MgScGa [P-62m] / HSE06 / density of states N(E) averaged over approximately EF ± 0.2 eV: 0.142 states/eV per atom
Hf6PtSe2 [P-62m], (10-10) surface plane, thickness t = 12.8 Å / SCAN+rVV10 / density of states N(E) averaged over approximately EF ± 0.2 eV: 0.691 states/eV per atom
LaCuIn2, (001) slab, film thickness ~11 Å, plane indexed on the ordered lattice, Al replacing the outermost In atoms / PBEsol / density of states N(E) averaged over approximately EF ± 0.2 eV: 0.703 states/eV per atom
MnFeGe [Pmmn], (010) surface plane, thickness t = 3.8 Å / r²SCAN (remark: doubtful) / density of states N(E) averaged over approximately EF ± 0.2 eV: 0.568 states/eV per atom / near-EF spin polarization: -21.95 %
Ti3MoRh [Cmcm], (001) surface, 6.6 Å film / vdW-DF-C09 / density of states N(E) averaged over approximately EF ± 0.2 eV: 0.915 states/eV per atom
Ta2PtPd4 [C2/m], (100) surface plane, thickness t = 8.9 Å / r²SCAN / density of states N(E) averaged over approximately EF ± 0.2 eV: 0.622 states/eV per atom
UPAs [P4/nmm], (100) surface plane, thickness t = 7.6 Å / r²SCAN / density of states N(E) averaged over approximately EF ± 0.2 eV: 0.839 states/eV per atom / near-EF spin polarization: 46.06 % / maximum local spin moment: 1.803 Bohr magnetons
V2Pt [I4/mmm], (001) surface, 11.8 Å film / GAM / density of states N(E) averaged over approximately EF ± 0.2 eV: 1.465 states/eV per atom
MgRh3In2 [P4/mmm], (110) surface, 9.0 Å film / PBEsol / density of states N(E) averaged over approximately EF ± 0.2 eV: 0.606 states/eV per atom
LaIrGe2, (001) film, about 9 Å thick, with Pt for the outermost Ir / PBEsol / density of states N(E) averaged over approximately EF ± 0.2 eV: 0.470 states/eV per atom
La5In3 [I4/mcm], (101) surface plane, thickness t = 11.0 Å / PBEsol / density of states N(E) averaged over approximately EF ± 0.2 eV: 1.216 states/eV per atom
Sc2RhPd [P4/mmm] / PBEsol / density of states N(E) averaged over approximately EF ± 0.2 eV: 0.558 states/eV per atom / average electron speed at the Fermi level: 5.284 10⁵ m/s / modulus of rigidity (Hill average): 44.89 GPa / Young's modulus (Voigt–Reuss–Hill average): 121.3 GPa / stiffness matrix element C11: 187.9 GPa / stiffness matrix element C12: 104.3 GPa
Y6Au5Sn [Cmmm], (010) surface plane, thickness t = 7.6 Å / PBEsol / density of states N(E) averaged over approximately EF ± 0.2 eV: 0.771 states/eV per atom
Mg2Rh [Cmcm], (110) surface, 12.4 Å film / HSE06 / density of states N(E) averaged over approximately EF ± 0.2 eV: 0.278 states/eV per atom
PtIn5 [I4/mcm], (100) surface plane, thickness t = 10.5 Å / r²SCAN / density of states N(E) averaged over approximately EF ± 0.2 eV: 0.482 states/eV per atom
ScGe2 [Cmcm] / BEEF-vdW / density of states N(E) averaged over approximately EF ± 0.2 eV: 0.385 states/eV per atom
Ti2TaMn3 [P4/mmm], (110) surface plane, thickness t = 4.2 Å / WC (remark: doubtful: the cells may be in different spin or electronic states, so their differences needn't come from the stated change) / density of states N(E) averaged over approximately EF ± 0.2 eV: 1.307 states/eV per atom
PdAu4Ag4 [I4/mmm], (110) surface plane, thickness t = 12.2 Å / r2SCAN+SOC / density of states N(E) averaged over approximately EF ± 0.2 eV: 0.255 states/eV per atom
Mg6ZnIn2 [P-62m], (10-10) surface plane, thickness t = 14.0 Å / r2SCAN+rVV10 / density of states N(E) averaged over approximately EF ± 0.2 eV: 0.401 states/eV per atom
Y2Pt6Si [C2/m], (001) surface plane, thickness t = 11.7 Å / vdW-DF3-opt1 / density of states N(E) averaged over approximately EF ± 0.2 eV: 0.410 states/eV per atom
MoNiB2 [P21/m], (010) surface plane, thickness t = 9.1 Å / r2SCAN+rVV10 / density of states N(E) averaged over approximately EF ± 0.2 eV: 0.347 states/eV per atom
Ni2Cu [I41/amd], (001) surface plane, thickness t = 20.9 Å / PBEsol / density of states N(E) averaged over approximately EF ± 0.2 eV: 1.265 states/eV per atom / near-EF spin polarization: -65.61 % / maximum local spin moment: 0.608 Bohr magnetons
BaZn2Si2 [I4/mmm], (100) surface plane, thickness t = 6.7 Å / LDA / density of states N(E) averaged over approximately EF ± 0.2 eV: 0.434 states/eV per atom
Rh2ZnGe [P4/mmm], (110) surface, 6.4 Å film / HSE06 / density of states N(E) averaged over approximately EF ± 0.2 eV: 0.346 states/eV per atom
Ir2RhCo3 [P3m1], (11-20) surface plane, thickness t = 7.9 Å / HSE06 / density of states N(E) averaged over approximately EF ± 0.2 eV: 0.459 states/eV per atom / near-EF spin polarization: 5.13 % / maximum local spin moment: 2.310 Bohr magnetons
GdCd2 [P6/mmm] / PBEsol / density of states N(E) averaged over approximately EF ± 0.2 eV: 0.806 states/eV per atom / average electron speed at the Fermi level: 4.007 10⁵ m/s / near-EF spin polarization: 0.91 % / maximum local spin moment: 7.231 Bohr magnetons
TiV2Mn [Immm], (100) surface plane, thickness t = 4.4 Å / r²SCAN (remark: doubtful) / density of states N(E) averaged over approximately EF ± 0.2 eV: 0.834 states/eV per atom / near-EF spin polarization: 45.47 % / maximum local spin moment: 4.172 Bohr magnetons
HfTi4MoN6 [C2/m], (100) surface plane, thickness t = 9.1 Å / r2SCAN+D3(BJ)-ATM / density of states N(E) averaged over approximately EF ± 0.2 eV: 0.345 states/eV per atom
Hf4TiN4 [I4/m], (001) surface, 4.5 Å film / r²SCAN / density of states N(E) averaged over approximately EF ± 0.2 eV: 0.387 states/eV per atom
Y4ZnAl, (101) film, about 10 Å thick / PBEsol / density of states N(E) averaged over approximately EF ± 0.2 eV: 1.280 states/eV per atom
La4Sc [I4/mmm] / PBEsol / density of states N(E) averaged over approximately EF ± 0.2 eV: 1.537 states/eV per atom
Zr2Pt2Ga [C2/c], (010) surface plane, thickness t = 8.4 Å / vdW-DF2 / density of states N(E) averaged over approximately EF ± 0.2 eV: 0.901 states/eV per atom